First-principles data

| Formula | Space group | Method | Result |
|---|---|---|---|
| AgAlP2Se6 | C2 | r2SCAN+rVV10 | rms displacement along one axis at 0 K (Ag) 0.058 Å; rms displacement along one axis at 0 K (Al) 0.056 Å; rms displacement along one axis at 0 K (P) 0.047 Å; rms displacement along one axis at 0 K (Se) 0.045 Å |
| Ti$_{2}$BaO$_{5}$ | C2, No. 5 | DFT (r2SCAN) | rms displacement along one axis at 0 K (Ba) 0.036 Å; rms displacement along one axis at 0 K (Ti) 0.039 Å; rms displacement along one axis at 0 K (O) 0.057 Å |